First-principles data

According to r2SCAN, an O atom (bonded to 1 In, 1 Ga and 2 Zn at 1.88 to 2.39 Å) in a-InGaZnO4 (cooling rate 270 K/ps) (defect-free, quenched sample 5) (remark: such values missed their lab check; a learned potential made the glass) has a ¹⁷O NMR quadrupolar coupling parameter C_Q of -1.11 MHz and an asymmetry parameter η of the electric field gradient tensor of 0.76.